Computed values

formula, case, theory, remark, bond length Zn-O [Å], bond length Zn-N (to the adsorbate) [Å]
hydroxylated wz-ZnO(0001) (5.6 μ-OH nm⁻²), "surface Zn atom (bonded to 3 O, and to N of the adsorbate; 1.2 Å below the adsorbate-free surface's top heavy atom) beside intact adsorbed SiMe3(NMe2), adsorbate coverage of 0.92 per nm²", r2SCAN+rVV10, the slab has an unscreened polarization field; a bond of the surface opens, 1.98, 2.22